First-principles data

- Ta2C in P-3m1, O migration by the interstitial mechanism: RPBE on rescaled r2SCAN geometries (remark: not checked against measurements) Em in the (001) plane (w/o ZPE) 1.57 eV, activation energy for migration in the (001) plane including r2SCAN zero-point energy 1.53 eV